Computed values

1. Na$_{3}$Pd (#62): DFT (r2SCAN) energy of formation 0.0 eV/atom
2. BaGe (#63): DFT (r2SCAN) energy of formation -0.7 eV/atom
3. Ga$_{2}$Al$_{5}$ (#12): DFT (r2SCAN) energy of formation 0.1 eV/atom
4. Sc2TeSe (R3m): DFT (r2SCAN) energy of formation -1.6 eV/atom